Crystal & Symmetry & Case & Functional & Remark & Result \\
\hline
Al(C$_{2}$H$_{5}$)$_{3}$* → Al(C$_{2}$H$_{5}$)$_{2}$* + C$_{2}$H$_{5}$* on Al/Ni-terminated NiAl(110) & - & - & RPBE//rev-vdW-DF2 & this method puts whole depositions too far uphill & reaction energy for separately adsorbed reactants and products -0.32 eV \\
diamond cubic Si & Fd-3m & N on Si's site, charge +1, no free-carrier scattering, 1e20 defects/cm³ & HSE06 (partly with r²SCAN force constants) + T-matrix and Boltzmann transport & the same calculation in r2SCAN missed its lab check on dopants that give free carriers & k$_{L}$ (T = 200 K) 217 W/m·K; k$_{L}$ (T = 400 K) 93.8 W/m·K; k$_{L}$ (T = 600 K) 61.1 W/m·K \\